Crystal & Space group & Functional & Result \\
\hline
monoclinic NpLi$_2$NaO$_4$ & Cm & r2SCAN meta-GGA & magnetic moment 0.0 μ_B/atom \\
tetragonal NaMg$_4$As$_3$O$_{12}$ & I-42d & r2SCAN meta-GGA & ⟨q$_{Bader}$⟩(Na) 0.88 e; ⟨q$_{Bader}$⟩(Mg) 1.78 e; ⟨q$_{Bader}$⟩(As) 2.84 e; ⟨q$_{Bader}$⟩(O) -1.37 e \\